Calculated properties

At the RPBE//r2SCAN+rVV10 level, the reaction HCl(g) → Cl(surface) + 1/2 H2(g) on initially bare Au(100), after adsorbing 0.7 Cl per nm² (1.34 nm² cell) (remark: r2SCAN+rVV10 missed its lab check) shows an integral reaction energy at this coverage, averaged from zero coverage of 0.02 eV.
At the r2SCAN+rVV10 level, the P21/c monoclinic phase of HfO2 with Li dopants at 6.25% of cation sites and charge-neutralizing O vacancies at 4.69% of sites (stress-free, one quasi-random Hf30Li2O61 cell) shows a direction-averaged clamped-strain static permittivity of 16.3, a lowest principal static dielectric constant at constant strain of 14.2, an intermediate principal value of the clamped static dielectric tensor of 17.0 and a largest eigenvalue of the static dielectric tensor at fixed strain of 17.8.
According to DD-RSH-CAM, rhodium at the boron position (RhB) in c-BP (remark: not converged with the cell's size) has a ZPL energy for electron capture by the +1 charge state of 1.10 eV.
According to DFT (r2SCAN), Ru replacing Si at the (011) twin boundary in C54-phase TiSi2 (one solute atom per 1.13 nm², with a the shortest axis and c the longest) (remark: not checked against measurements; the fracture surfaces are metastable) has a Rice-Wang change in cleavage work per impurity atom (negative when embrittling), impurity at its minimum-energy site on either cleaved surface of -1.00 eV, a change in the Griffith work of interfacial separation due to the solute (most stable site on either fracture surface) of -0.14 J m-2 and a fracture-surface segregation energy, lowest over the sites of both surfaces, relative to substitutional solute in bulk TiSi2 (negative = attractive) of -1.61 eV.